Computed values

PET-OMAD-S (machine-learned potential) gives CuSiBiS [R3m] a compression modulus of 56 GPa.

HSE06 gives CaCu3B [P4mm] a compression modulus of 96 GPa.